First-principles data

formula, symmetry, case, method, remark, result
InGaZnO4 in the amorphous phase, -, "O atom (neighbours Ga at 1.88 Å (which has 5 O), Zn at 1.92 Å (4 O), Zn at 1.95 Å (4 O); 3.46 Å from the defect) at an O vacancy (charge +1; the missing O was bonded to 1 Ga and 2 Zn; nearest metals Zn at 1.8 Å, Zn at 2.6 Å, Ga at 3.5 Å, Zn at 3.6 Å and Zn at 3.6 Å)", LAK on r2SCAN geometries, not checked against measurements; a learned potential made the glass; it may ionize in a larger cell; this form is never the stable one in HSE06, A_iso(¹⁷O) -78.0 MHz; ¹⁷O hyperfine tensor eigenvalue closest to zero -64.0 MHz; ¹⁷O hyperfine principal value (intermediate in magnitude) -65.0 MHz; largest-magnitude principal value of the ¹⁷O hyperfine tensor -103 MHz
CNH* dissociation into NH* and C* on Mo(321), -, -, rev-vdW-DF2, -, "dTS(C-N), breaking bond 1.99 Å; imaginary frequency of the transition state (magnitude, rigid slab) 342 cm^-1; net Bader charge on the adsorbate in the activated complex -1.70 e; ΔE_ZPE‡ for the forward reaction -0.05 eV"
reaction NH3* + F* → NH2* + HF* on the Al/Ni-terminated NiAl(110) surface, -, -, optB88-vdW//rev-vdW-DF2, not checked against measurements, ΔE of reaction with adsorbates at infinite separation 1.25 eV
rutile TiO2 with 1 Ti replaced by Al and 1 O by F in a supercell of 8 formula units, -, "lowest-energy configuration sampled, (110) thin film at +2% biaxial epitaxial strain, space group P1, axes referred to ideal rutile with a ≤ b", DFT-LDA, not checked against measurements, lattice constant a 4.557 Å; b 4.561 Å; lattice constant c 2.973 Å; V per formula unit 30.89 Å³; maximum deviation of the cell angles from 90° 1.0 degrees
a-Si3N4 slab terminated by NH2 (4.3 nm⁻²) and NH (4.3 nm⁻²), -, "MoCl5 adsorbed on a full inhibitor layer of hexafluoroacetylacetone (enol) (bound by Hhfac + NH2* → C5HO2F6* + NH3; 1.7 per nm²), 1.16 nm² supercell", optB88-vdW//r2SCAN+rVV10, not checked against measurements; one patch of a glass that a learned potential made; the slab has a lower form, molecular adsorption energy (negative if bound) -0.80 eV
amorphous Ga-Zn oxide (Ga:Zn = 1:5), -, "Zn atom (neighbours O at 1.90, 1.92 and 1.94 Å; nearest metal Zn at 2.91 Å; 2.26 Å from the defect) at an O vacancy (charge +2; the missing O was bonded to 1 Ga and 3 Zn; nearest metals Zn at 2.3 Å, Zn at 2.4 Å, Ga at 2.7 Å, Zn at 2.7 Å and Zn at 3.2 Å)", r2SCAN ΔSCF, "not checked against measurements; a learned potential made the glass; without the cell's charged background, about 0.2 eV higher per unit of positive charge", Zn 2p core-level shift (CLS) from the mean Zn binding energy in the pristine film 1.27 eV
"SF6 adsorbed on bare TiN(111), ending in Ti", -, "coverage 1.08 per nm², intact", r2SCAN+rVV10, "the slab's magnetism is unchecked; the slab's magnetism is probably much exaggerated; at best metastable, as a reacted form is lower in r2SCAN+rVV10", shortest F-Ti bond length between adsorbate and surface 2.78 Å; largest Δd(S-F) on adsorption 0.034 Å
amorphous In-Zn oxide (In:Zn = 2:1), -, "O atom (bonded to 4 In; 3.54 Å from the defect) at an O vacancy (charge 0; the missing O was bonded to 3 In; nearest metals In at 1.6 Å, In at 2.0 Å, In at 2.3 Å, In at 3.6 Å and In at 3.6 Å)", r2SCAN meta-GGA, such values missed their lab check; a learned potential made the glass; it may ionize in a larger cell, ¹⁷O quadrupolar coupling constant C_Q -2.06 MHz; η (EFG) 0.73
the aqueous cleavage of the Si-N bond of SiF3-NHSiH3 (a cluster model of silicon nitride) by acetic acid, -, "3 further explicit waters, etchant at 1 mol/L, associative path", r2SCAN-D4/SMD//B3LYP-D4, this method missed its lab check, Gibbs energy change from the separated reactants to the fifth transition state (Si–N bond rupture) at 25 °C 13.1 kJ/mol; ΔG(separated reactants → product complex) at 25 °C -30.8 kJ/mol
H/Si(110) (1 H on each first-layer Si), -, "reaction Si-H* + SnCl4 → Si-Cl* + SnHCl3, 1.25 nm² supercell", HSE06-D3(BJ)//r2SCAN+rVV10 with a ωB97M-V cluster correction, not checked against measurements, reaction energy from the separated reactants to the adsorbed products -0.64 eV; reaction energy from the separated reactants to the separated products -0.26 eV; desorption energy of the gaseous by-product 0.38 eV
amorphous HfO2 with 6.7 OH per nm², -, "reaction [C4H9S]* + MoCl5 → Cl* + [C4H9S]MoCl4 at a full inhibitor layer of butanethiol (bound by BuSH + OH* → C4H9S* + H2O; 3.3 per nm²), 1.19 nm² cell, gas at 10 Pa", transition-state theory on r2SCAN+rVV10, not checked against measurements; an unconfirmed saddle; in the adsorbed product the ligand only bridges to the surface; one patch of a glass that a learned potential made; the separated products may be too high; with estimated vibrations, "log10 of the site-normalised net rate (s⁻¹) at 250 °C, parallel reactions not considered 4.1; log10 of the site-normalised net rate (s⁻¹) at 400 °C, parallel reactions not considered 4.1; log10 of the site-normalised net rate (s⁻¹) at 550 °C, parallel reactions not considered 4.0"
"In-Ga-Zn oxide (amorphous, 5:1:6 metal atomic ratio)", -, "In atom (bonded to 5 O; to 6 O without the defect; 2.45 Å from the defect) at an O vacancy (charge +2; the missing O was bonded to 2 In and 1 Zn; nearest metals Zn at 2.1 Å, In at 2.4 Å, In at 2.4 Å, Zn at 3.0 Å and In at 3.3 Å)", LAK on r2SCAN geometries, "such values missed their lab check, which had only other elements; a learned potential made the glass; includes a lasting rearrangement of the glass", C_Q(¹¹⁵In) 130 MHz
SiMe2Cl2 adsorbed on bare Cu(111), -, "coverage 1.14 per nm², reacted: split into SiC2H6Cl (on Cu) and Cl (on Cu), 1 Si-Cl bond opened", r2SCAN+rVV10, this method missed its lab check; other products may be lower, "energy of reactive adsorption from the gas phase, negative for exothermic adsorption -1.21 eV"
SiO2, "P3_121, #152", "α-quartz prototype, biaxial tensile loading, εxx = εyy, σzz = 0, z ⊥ (11-20)", r2SCAN meta-GGA, -, d(Si–O) of the most stretched bond at biaxial strain ε = 0% 1.613 Å; d(Si–O) of the most stretched bond at biaxial strain ε = 0.8% 1.613 Å; d(Si–O) of the most stretched bond at biaxial strain ε = 2% 1.615 Å; d(Si–O) of the most stretched bond at biaxial strain ε = 4% 1.618 Å; d(Si–O) of the most stretched bond at biaxial strain ε = 4.5% 1.619 Å; d(Si–O) of the most stretched bond at biaxial strain ε = 5% 1.620 Å
HfN, Fm-3m, "Na migration by the vacancy mechanism, on Hf's site, paired with a vacancy of Hf", PBEsol on r2SCAN geometries, the same calculation in r2SCAN missed its lab check, diffusion activation energy at constant vacancy concentration 4.27 eV
MoS2, -, "recoiling Mo atom, 2H polytype, bonded to 6 S, 150-atom cell at 0 K, at r2SCAN+rVV10's lattice, kicked about 3° off the line of one of its bonds, towards that neighbour, 3° from pointing at a bonded neighbour, 130° from the c axis, on a line that passes 0.1 Å from the S atom 2.4 Å ahead, one trajectory after a recoil of 17.2 eV", RPBE on r2SCAN geometries, not checked against measurements, stored defect energy after relaxation 10.70 eV
first intermediate in the aqueous oxidation of the Si-As bond of SiH2(OH)-AsH2 (a cluster model of arsenic-doped silicon) by peracetic acid, -, "3 further explicit waters, etchant at 1 mol/L, multistep oxidation; at this point: with the bond whole after the oxidant has split", B3LYP-D4/C-PCM, -, r(Si–As_leaving) 2.404 Å
bare W(110), -, "MoOCl4 adsorbed on a full inhibitor layer of butylphosphonic acid (bound by BuPO3H2 → PC4H10O3* + ½ H2; 5.4 per nm²), less one molecule per cell,, 1.48 nm² cell", r2SCAN+rVV10, "the adsorbed precursor is ionized, so this holds only at about one per cell; the reference layer relaxed to a lower form", nearest-neighbour distance from the molecule's Mo to inhibitor H 3.00 Å; precursor Mo height relative to the top of the undisturbed layer (highest heavy atom) 0.1 Å; q_Bader of the adsorbed molecule -0.91 e
OH-terminated amorphous Ta2O5 (4.7 OH nm⁻²), -, "reaction O-H* + MoO2Cl2 → O-MoO2Cl* + HCl at a full inhibitor layer of bis(dimethylamino)dimethylsilane (bound by SiMe2(NMe2)2 + H* → SiC4H12N* + C2H7N; 3.1 per nm²), less one molecule per cell,, 1.27 nm² supercell", r2SCAN+rVV10, not checked against measurements; one patch of a glass that a learned potential made; the slab has a lower form, "saddle-point energy relative to the isolated reactants -0.14 eV; ETS − EIS, with the adsorbed state as initial state (IS) 0.32 eV; change in transition-state energy due to the inhibitor (inhibited − uninhibited, most favorable site on each) 1.11 eV; reaction energy from the separated reactants to the adsorbed products -0.59 eV; reaction energy from the separated reactants to the separated products -0.29 eV"
gaseous YH(OMe)2, -, name: hydridodimethoxoyttrium, B2GP-PLYP-D3(BJ)//ωB97X-D3(BJ), not checked against measurements, IE_v 8.76 eV; adiabatic ionisation potential (AIP) for forming the rearranged cation 7.26 eV; EA (vertical) 0.25 eV; EA_ad 0.52 eV; vertical detachment energy of the anion 0.68 eV
"polar orthorhombic (Pca21) HfO2 with Sr on 6.25% of the cation sites and compensating vacancies on 3.12% of the O sites, with the dopants filling adjacent cation planes in turn, normal to the polar phase's c axis", -, "stress-free, Hf30Sr2O62 cell, single domain, axis 1 the long one and 3 along the polarization as counted from fluorite", r2SCAN meta-GGA, not checked against measurements, stiffness coefficient C44 83 GPa; stiffness coefficient C55 73 GPa; stiffness coefficient C66 106 GPa
gaseous GeFI, -, name: fluoroiodogermylene, binary-encounter-Bethe (BEB) theory on Hartree-Fock orbitals with an ωB97M-V threshold, not checked against measurements, peak total electron-impact ionisation cross-section 9.22 Å²; electron ionization (EI) cross-section peak energy 62 eV
the gas-phase reaction SiF2 → SiF + F, -, -, r2SCAN+rVV10//PBE0-D3(BJ), -, reaction enthalpy at 298 K 639.8 kJ/mol
substitutional V on the Nb site at the 180° (11-20) domain wall of LiNbO3 (R3c), -, "Y domain wall, defect in charge state 0 at fractional (0, 0, 0) of the non-polar rhombohedral parent cell, 82 Å² of wall area per defect", LDA on r2SCAN+rVV10 geometries, not checked against measurements, "activation energy of the single wall step that crosses the defect, taken in the easier direction 0.211 eV; barrier to the wall stepping through the defect in the less favourable direction 0.212 eV; Ea for domain-wall motion past the defect (overall, easy direction) 0.323 eV; maximum cumulative energy rise as the domain wall passes the defect, harder direction 0.327 eV; domain-wall propagation barrier in the absence of the defect, at equal wall area 0.141 eV"